First-principles data

We ran DFT-r2SCAN on KSb2 (potassium antimonide) (space group C2/m, No. 12) and found that its average distance from the K site to its 9 nearest neighbors is 3.805 Å.